First-principles data

Task: estimate the rev-vdW-DF2 result for In2MnGeTe5 [P3m1, no. 156].
Answer: formation enthalpy -0.15 eV per atom

Q: What does DFT-LDA give for PbSbO3 [Pm-3m]?
A: The formation enthalpy is -1.35 eV per atom.